{"compound": "YbRh2", "space_group": "Fd-3m", "method": "DFT (LDA)", "remark": "4f moments left out", "average DOS within approximately ±0.4 eV of the Fermi level [states/eV per atom]": 1.076, "maximum site-projected spin moment [Bohr magnetons]": 0.000}
{"compound": "calcium hydride iodide", "system": "freestanding sheet", "method": "HSE12", "ionization energy [eV]": 7.38}
{"compound": "V3AlN", "space_group": "Cmcm", "method": "DFT (PBEsol)", "V/N [Å3/atom]": 11.8}
{"compound": "TiIr8", "space_group": "I4/mmm", "method": "OFR2", "calculated band gap [eV]": 0.00}
{"compound": "NbSe2Br2", "space_group": "C2/m", "method": "r2SCAN+D3(BJ)", "calculated largest E_g near the Fermi energy [eV]": 1.098, "calculated gap between the highest occupied and lowest unoccupied levels [eV]": 1.098}
{"compound": "FeCo2SiGe", "space_group": "Pmma", "method": "DFT (r2SCAN)", "remark": "doubtful: it includes the strain energy of another functional's geometry", "ΔE_f [eV per atom]": -0.15}
{"compound": "WNiAl2", "space_group": "Fm-3m", "method": "PBEsol+DMFT", "max. long-lived d moment (PM state) [Bohr magnetons]": 0.018, "largest instantaneous d-electron local moment [Bohr magnetons]": 0.978}
{"compound": "MgIn2SeSTe2", "space_group": "P1", "method": "DFT (r2SCAN)", "K_0 [GPa]": 28}
{"compound": "CaY2Al9", "space_group": "R-3m", "system": "Lu substituting for Y, 1 in 8", "method": "DFT (r2SCAN)", "length of lattice vector a [Å]": 5.597, "cell length c [Å]": 26.18, "avg. dopant–NN distance (16 neighbors) [Å]": 3.282, "lattice volume change on a per-atom basis [%]": -0.377}
{"compound": "FeCoPt6Ni6", "space_group": "Cm", "method": "DFT (r2SCAN)", "ΔE_f [eV per atom]": -0.06}
{"compound": "Zr3TiSe8", "space_group": "R-3m", "method": "HSE06+D3", "calculated band gap [eV]": 0.64}
{"compound": "Y4AgAl3", "space_group": "P4/mmm", "method": "hybrid DFT (HSE06)", "calculated band gap [eV]": 0.00}
{"compound": "BaMnWO6", "space_group": "P312", "system": "neutral vacant oxygen site (Va_O), 27-atom cell", "method": "hybrid DFT (HSE06)", "average outward displacement of the defect's nearest neighbors [Å]": 0.247, "displacement d_max of the most displaced host atom [Å]": 0.474}
{"compound": "La8Ag6CuAu", "space_group": "I4/mmm", "method": "DFT (PBEsol)", "ΔE_f [eV per atom]": -0.27}
{"compound": "Pt8Ge", "space_group": "I4/mmm", "system": "(001) surface, 7.9 Å film", "method": "hybrid DFT (HSE06)", "calculated band gap [eV]": 0.00}
{"compound": "Pt3Al", "space_group": "P4/mbm", "system": "platinum-site ruthenium (Ru_Pt) (site 1 of 3), 1 in 24", "method": "hybrid DFT (HSE06)", "average DOS within approximately ±0.4 eV of the Fermi level [states/eV per atom]": 0.413}
{"compound": "mu-Ta6Co7", "system": "(10-11) slab, 12.3 Å film", "method": "DFT (PBEsol)", "E_vac − E_F [eV]": 4.34}
{"compound": "LaYBi2", "space_group": "R-3m", "system": "(11-20) slab, 6.8 Å film", "method": "r2SCAN+SOC", "E_vac − E_F [eV]": 3.47}
{"compound": "ScZrRh6", "space_group": "P4/mmm", "method": "PET-OMat-S (machine-learned potential)", "V/N [Å3/atom]": 15.3}
{"compound": "Ca2AgGa6Sn", "space_group": "C222", "system": "Ba substituting for Ca, 1 in 6", "method": "hybrid DFT (HSE06)", "remark": "doubtful: it includes the strain energy of another functional's geometry", "substitutional energy [eV]": -0.39}
{"compound": "Zr2Cu2Si2AsP", "space_group": "P4mm", "method": "hybrid DFT (HSE06)", "average DOS within approximately ±0.4 eV of the Fermi level [states/eV per atom]": 0.144}
{"compound": "Sr5InGe2", "space_group": "Fmmm", "method": "hybrid DFT (HSE06)", "average DOS within approximately ±0.4 eV of the Fermi level [states/eV per atom]": 0.594}
{"compound": "Ba2InGaO5", "space_group": "Ima2", "system": "Zn substituting for Ga, 1 in 4", "method": "DFT (PBEsol)", "length of lattice vector a [Å]": 15.50, "lattice parameter b [Å]": 6.110, "cell length c [Å]": 5.906, "avg. dopant–NN distance (4 neighbors) [Å]": 1.927, "lattice volume change on a per-atom basis [%]": 0.112}
{"compound": "Hf2Sb", "space_group": "I4/mmm", "system": "antimony-site bismuth (Bi_Sb), 1 in 16", "method": "DFT (PBEsol)", "substitutional energy [eV]": 0.81}
{"compound": "SrAg2GaSn", "space_group": "Imm2", "system": "neutral interstitial gallium (Ga_i), 25-atom cell, from the pure elements", "method": "DFT (r2SCAN)", "formation energy E_f [eV]": 1.32}
{"compound": "ScAlGe", "space_group": "Cmcm", "method": "DFT (r2SCAN)", "V/N [Å3/atom]": 17.9}
{"compound": "ZrNb2N3", "space_group": "P-6m2", "system": "neutral vacant nitrogen site (Va_N) (site 2 of 3), 48-atom cell, from the pure elements", "method": "r2SCAN+rVV10", "formation energy E_f [eV]": 3.41}
{"compound": "MoSTe", "space_group": "Pnma", "system": "sulfur-site nitrogen (N_S), 1 in 8", "method": "rVV10", "calculated gap between the highest occupied and lowest unoccupied levels [eV]": 0.000}
{"compound": "Mg2InVO6", "space_group": "R3", "system": "vanadium-site hafnium (Hf_V), 1 in 4", "method": "DFT (r2SCAN)", "length of lattice vector a [Å]": 5.181, "cell length c [Å]": 14.01, "avg. dopant–NN distance (3 neighbors) [Å]": 2.018, "lattice volume change on a per-atom basis [%]": 2.381}
{"compound": "CaAg2Se2", "space_group": "P-3m1", "system": "silver-site cadmium (Cd_Ag), 1 in 12", "method": "DFT (PBEsol)", "substitutional energy [eV]": 0.55}
{"compound": "V3Ga2", "space_group": "P4/mbm", "system": "(100) slab, 6.5 Å film", "method": "DFT (PBEsol)", "average DOS within approximately ±0.2 eV of the Fermi level [states/eV per atom]": 1.052}
{"compound": "CrMn2Al", "space_group": "P4/mmm", "method": "DFT (PBEsol)", "stiffness matrix element C13 [GPa]": 156.8, "stiffness matrix element C33 [GPa]": 331.2, "stiffness matrix element C44 [GPa]": 114.9, "maximum site-projected spin moment [Bohr magnetons]": 0.666, "ν (Hill average)": 0.276}